LaCu2Si2 [I4/mmm], (103) surface; r²SCAN; surface energy 1.24 J/m²
orthorhombic La3Au2Si2 [Immm], (001) slab; r²SCAN; surface energy 0.55 J/m²
ThIrGe3 [I4mm], (110) surface; r2SCAN+rVV10; surface energy 1.31 J/m²
TaTc [Pm-3m], (211) surface; r2SCAN+rVV10; surface energy 3.78 J/m²
cubic HgPo (mercury polonide) [Fm-3m], (311) slab; r2SCAN+rVV10; surface energy 0.41 J/m²
rhombohedral CoAl3O6 [R3], (01-12) slab, without spin polarization; r²SCAN; surface energy 1.92 J/m²
cubic RuH (ruthenium monohydride) [Fm-3m], (100) slab; r2SCAN+rVV10; surface energy 2.22 J/m²
Chevrel-phase TlMo6Se8, (10-11) slab; r²SCAN; surface energy 0.30 J/m²